Simulation summary

- Zr15CrO32 in P1: r2SCAN0 (remark: the magnetic order is undecided) total magnetic moment per atom 0.04 μB per atom